DFT results

C2H4N2O4 in P-1 by r2SCAN+rVV10 -> electrons per atom (filled shells, C 2p) 2.3, band centre from the valence band top (filled shells, C 2p) -4.48 eV, electrons per atom (filled shells, H 1s) 0.7, band centre from the valence band top (filled shells, H 1s) -5.19 eV, electrons per atom (filled shells, O 2p) 4.4, band centre from the valence band top (filled shells, O 2p) -2.71 eV
Ba5V2O4S8 in Cmce by r2SCAN -> electrons per atom (filled shells, Ba 5p) 6.0, band centre from the valence band top (filled shells, Ba 5p) -12.35 eV, electrons per atom (filled shells, V 3d) 3.2, band centre from the valence band top (filled shells, V 3d) -4.25 eV, electrons per atom (filled shells, O 2p) 4.8, band centre from the valence band top (filled shells, O 2p) -4.17 eV
YV6Sn4 in R-3m by r2SCAN -> electrons per atom (filled shells, Y 4d) 2.4, band centre from the Fermi level (filled shells, Y 4d) -2.45 eV, electrons per atom (filled shells, V 3d) 4.0, band centre from the Fermi level (filled shells, V 3d) -1.49 eV, electrons per atom (filled shells, Sn 5s) 1.4, band centre from the Fermi level (filled shells, Sn 5s) -8.04 eV
Li2NpO4 in Pnma by r2SCAN+U -> electrons per atom (filled shells, Np 6d) 1.7, band centre from the valence band top (filled shells, Np 6d) -3.18 eV, electrons per atom (filled shells, Np 5f) 3.6, band centre from the valence band top (filled shells, Np 5f) -1.23 eV, electrons per atom (filled shells, O 2p) 4.7, band centre from the valence band top (filled shells, O 2p) -2.04 eV
ZrNbO4 in Cmmm by r2SCAN -> electrons per atom (filled shells, Zr 4d) 1.7, band centre from the valence band top (filled shells, Zr 4d) -6.72 eV, electrons per atom (filled shells, Nb 4d) 2.7, band centre from the valence band top (filled shells, Nb 4d) -5.36 eV, electrons per atom (filled shells, O 2p) 4.9, band centre from the valence band top (filled shells, O 2p) -5.83 eV
Sr6AsP2I3 in C2/m by r2SCAN+rVV10 -> electrons per atom (filled shells, I 5p) 5.7, band centre from the valence band top (filled shells, I 5p) -3.65 eV
B2 tin(II) telluride by r2SCAN+rVV10 -> electrons per atom (filled shells, Sn 5s) 1.9, band centre from the Fermi level (filled shells, Sn 5s) -6.28 eV, electrons per atom (filled shells, Sn 5p) 1.9, electrons per atom (filled shells, Te 5s) 1.9, band centre from the Fermi level (filled shells, Te 5s) -10.93 eV, electrons per atom (filled shells, Te 5p) 4.2
C16H11F3O in P-1 by r2SCAN+rVV10 -> electrons per atom (filled shells, F 2p) 5.2, band centre from the valence band top (filled shells, F 2p) -6.43 eV